DFT results

compound; space group; system; theory; remark; formation energy [eV]
V3GaC2; P63/mmc; neutral Ga vacancy, 48-atom cell, from the pure elements; BEEF-vdW; doubtful: it includes the strain energy of another functional's geometry; 2.23
ordered InP0.5Sb0.5; P3m1; neutral In vacancy (site 5 of 6), 36-atom supercell, referenced to the pure elements; PBEsol; -; 1.27
Ti2WSi2; P4/mbm; neutral W vacancy, 30-atom supercell, referenced to the pure elements; HSE06; doubtful: it includes the strain energy of another functional's geometry; 2.92
Cd2HgSTe2; I-4m2; neutral Hg-on-S antisite, 30-atom cell, from the pure elements; SevenNet-l3i5 (machine-learned potential); -; 1.88
ScRhGaAl4; P4/mmm; neutral Rh vacancy, 28-atom cell, from the pure elements; r²SCAN+SOC; -; 3.91
In3Ga3N2As4; Cm; neutral As vacancy (site 3 of 3), 36-atom supercell, referenced to the pure elements; r²SCAN; -; 3.12
Fe2Co2Pt; R3m; neutral Fe-on-Pt antisite, 35-atom cell, from the pure elements; r²SCAN; -; -0.14
Tl4ZrTe4; C2/m; neutral interstitial O, 27-atom supercell, referenced to the pure elements; r²SCAN; -; -2.04
YTiNO2; I212121; neutral N vacancy, 40-atom supercell, referenced to the pure elements; r²SCAN; -; 3.37
Nb3Co; Pm-3n; neutral Co-on-Nb antisite, Nb-rich limit, 32-atom supercell; HSE06; doubtful: it includes the strain energy of another functional's geometry; 1.04
RbKCaH4; I4mm; neutral K vacancy, 35-atom supercell, referenced to the pure elements; r²SCAN; -; 3.66
Zn13Al2; R-3m; neutral interstitial H, Al-rich limit, 30-atom supercell; r²SCAN; -; 1.57
Hf6C3N2O; P-1; neutral C vacancy (site 2 of 2), 36-atom supercell, referenced to the pure elements; SOGGA; doubtful: it includes the strain energy of another functional's geometry; 2.45
Se2S; P1; neutral Se vacancy (site 2 of 4), 36-atom cell, S-rich; LDA; doubtful: it includes the strain energy of another functional's geometry; 0.57
La2InGe; Amm2; neutral La vacancy (next to 4 Ge and 3 In), 28-atom supercell, referenced to the pure elements; vdW-DF-C09; doubtful: it includes the strain energy of another functional's geometry; 3.27
WPt6In; P4/mmm; neutral W-on-In antisite, 32-atom supercell, referenced to the pure elements; PBEsol; -; 2.01
CaLa2Si2; P4/mbm; neutral Si vacancy, 30-atom cell, from the pure elements; PET-MAD-S 1.6 (machine-learned potential); -; 2.51
FeCo8Ni3; P-31m; neutral Ni-on-Co antisite (next to 8 Co, 1 Fe and 3 Ni), 36-atom cell, from the pure elements; PET-OMat-S (machine-learned potential); -; -0.04
In2Ga3P3S3; Pm; neutral S vacancy (2-fold site), 33-atom supercell, referenced to the pure elements; BEEF-vdW; doubtful: it includes the strain energy of another functional's geometry; 0.91
SrAg2BiF8; P-1; neutral F vacancy (next to 1 Ag), 36-atom supercell, referenced to the pure elements; r²SCAN-L; doubtful: it includes the strain energy of another functional's geometry; 1.82
Ra2LuMoO6; Fm-3m; neutral Lu-on-Ra antisite, 40-atom supercell, referenced to the pure elements; r²SCAN; -; 2.17
PbSi5Ge6; P3m1; neutral Ge vacancy (site 2 of 6), 36-atom supercell, referenced to the pure elements; r²SCAN+rVV10; doubtful: it includes the strain energy of another functional's geometry; -0.26
GeSi13; P1; neutral Si vacancy (site 3 of 7), 42-atom cell, Ge-rich; PBEsol; -; 3.31
Ba2Lu2O5; Ima2; neutral Ba vacancy, 36-atom supercell, referenced to the pure elements; MACE-MPA-0+D3(BJ) (machine-learned potential); -; 7.38